- monoclinic ScPuI6 (space group #12): r2SCAN+rVV10 formation energy -1.38 eV per atom
- tetragonal Ba2RhZn3Ge4 (space group #115): DFT (r2SCAN) formation energy -0.44 eV per atom